{"compound": "Ca₂Ni₃CuSi₂", "space_group": "P3m1, trigonal", "method": "WC", "calculated VBM–CBM gap [eV]": 0.00}
{"compound": "PtMn₄", "space_group": "I4/m, tetragonal", "method": "DFT-r2SCAN", "remark": "not the ground state; doubtful", "mean nearest-neighbour (NN) spacing [angstrom]": 2.379, "lattice parameter a [angstrom]": 5.658, "unit cell dimension c [angstrom]": 3.587, "average distance d_avg from Mn to the 12 nearest atoms [angstrom]": 2.527}
{"compound": "A15 Cr₃Pt", "space_group": "Pm3̄n, cubic", "method": "OFR2", "remark": "doubtful: it includes the strain energy of another functional's geometry", "formation enthalpy [eV atom⁻¹]": 0.04}
{"compound": "BeMgCdSSe₂", "space_group": "Pmn2₁, orthorhombic", "system": "superlattice, 2/2 stacking", "method": "DFT-PBEsol", "harmonic mean of the directional hole effective masses [m_e]": 0.392}
{"compound": "Pd₂Ga₃", "space_group": "P3̄m1, trigonal", "method": "DFT-PBEsol", "volume [Å³ per atom]": 16.1}
{"compound": "GaAlSeS", "system": "2D slab", "method": "HSE06+D3", "calculated VBM–CBM gap [eV]": 2.88}
{"compound": "Ni₃GeTe₂", "system": "2D slab, double layer, interlayer rotation 180°, Te at the Ge top site", "method": "r2SCAN+D3(BJ)", "lattice parameter a [angstrom]": 3.900, "mean nearest-neighbour (NN) spacing [angstrom]": 2.459, "thickness d from the bottommost to the topmost atom [angstrom]": 13.28, "centre-to-centre interlayer spacing [angstrom]": 8.140}
{"compound": "Ba₄Cu₃Ag₃", "space_group": "P2₁/m, monoclinic", "system": "superlattice, 2/2 stacking", "method": "vdW-DF", "remark": "doubtful: it includes the strain energy of another functional's geometry", "formation enthalpy [eV atom⁻¹]": -0.25}
{"compound": "TmAl3", "space_group": "Pm-3m", "method": "DFT-r2SCAN", "net magnetization [μB/atom]": 0.38}
{"compound": "YTi₂Co", "space_group": "P2₁/m, monoclinic", "method": "DFT-r2SCAN", "average distance d_avg from Y to the 2 nearest atoms [angstrom]": 2.822}
{"compound": "Mg₂TiVIr₂Zn₂", "space_group": "P4̄m2, tetragonal", "system": "superlattice, 1/1 stacking", "method": "DFT-PBEsol", "spectral reflectance at 589 nm [%]": 58.52, "optical constant n at 589 nm": 3.000, "optical extinction coefficient at a wavelength of 589 nm": 3.595, "optical constant n at 193 nm": 1.340, "optical extinction coefficient at a wavelength of 193 nm": 2.032}
{"compound": "Ag₃Au₃Sn₂", "space_group": "Pmm2, orthorhombic", "system": "superlattice, 1/1 stacking", "method": "DFT-r2SCAN", "formation enthalpy [eV atom⁻¹]": 0.00}